{"compound": "Cd₄Zn₄S₇Se", "space_group": "No. 156", "method": "Stillinger-Weber (force field)", "mean atomic volume [Å³/atom]": 22.4}
{"compound": "Pb₃Sn₂SeTe₄", "space_group": "No. 107", "system": "ε_[100] = -1.2%, uniaxial", "method": "PBEsol", "strain energy E_s [meV/atom]": 0.631, "uniaxial tensile stress (negative in compression) [GPa]": -0.542}